Simulation summary

* half-Heusler SnPdTi [F-43m]: DFT (r2SCAN) electron effective mass m* 1.00 m_e
* CsGaBiH [P3m1]: r²SCAN+rVV10 electron effective mass m* 0.02 m_e
* SBr4 [Ama2]: r²SCAN+rVV10 electron effective mass m* 1.40 m_e
* triclinic C5H8N12O5 [P-1]: r²SCAN+rVV10 electron effective mass m* 19.00 m_e
* orthorhombic TiP2S6 [Fdd2]: r²SCAN+rVV10 electron effective mass m* 4.50 m_e
* tetragonal TiHfCrO6 [P4_2nm]: r²SCAN+U electron effective mass m* 4.60 m_e
* rhombohedral Ti3TeS8 [R-3m]: r²SCAN+rVV10 electron effective mass m* 0.74 m_e
* tetragonal AmPaO4 [P4/mmm]: DFT (r2SCAN) electron effective mass m* 1.50 m_e
* LiLa2OsO6 [P21/c]: DFT (r2SCAN) electron effective mass m* 3.10 m_e
* triclinic LiNa2IBr6 [P1]: r²SCAN+rVV10 electron effective mass m* 3.20 m_e
* triclinic AgRbBr6 [P-1]: r²SCAN+rVV10 electron effective mass m* 0.37 m_e
* LaCrSeO6 [P-31c]: r²SCAN+U electron effective mass m* 4.20 m_e
* triclinic C16H10Br2F4N2 [P-1]: r²SCAN+rVV10 electron effective mass m* 8.50 m_e
* orthorhombic ordered Rb0.5K0.25Na0.25Cl [Imma]: r²SCAN+rVV10 electron effective mass m* 0.44 m_e
* CsGaZrBr6 [P-31c]: r²SCAN+rVV10 electron effective mass m* 13.00 m_e
* trigonal ordered Cs0.5Na0.5AgPo [P-3m1]: r²SCAN+rVV10 electron effective mass m* 0.06 m_e
* Cs2KScSb2 [Ibam]: r²SCAN+rVV10 electron effective mass m* 4.20 m_e
* trigonal Al2Mg2Se4S [P-3m1]: r²SCAN+rVV10 electron effective mass m* 0.33 m_e
* orthorhombic Al2Ga2Sb2O9 [Pbam]: DFT (r2SCAN) electron effective mass m* 0.65 m_e
* rhombohedral Ba2PCl [R-3m]: r²SCAN+rVV10 electron effective mass m* 0.48 m_e
* monoclinic Nb2Te6I [P2_1/c]: r²SCAN+rVV10 electron effective mass m* 1.10 m_e
* monoclinic AuLi3Na2O4 [C2/m]: DFT (r2SCAN) electron effective mass m* 1.40 m_e
* tetragonal MgYbK2As2 [P-4m2]: r²SCAN+rVV10 electron effective mass m* 0.48 m_e
* Ce3Si6N11 [P4bm]: DFT (r2SCAN) electron effective mass m* 20.00 m_e